Li3In2 (space group R-3m), (01-12) surface, ending in Li over Li and In
functional: r2SCAN
electron work function: 3.0 eV

La21Mn8Sn7C12 (space group Fm-3m), (111) surface, ending in La over Mn
functional: r2SCAN
electron work function: 2.4 eV

ordered Fe3Sn0.5Si0.5 (space group P4/mmm), (101) surface plane, Fe-terminated, with SnSi beneath
functional: r2SCAN
electron work function: 4.3 eV

AuGa7Sr2 (space group P4mm), (001) surface plane, terminated by a half-occupied layer of Sr, with Ga beneath
functional: r2SCAN
electron work function: 2.5 eV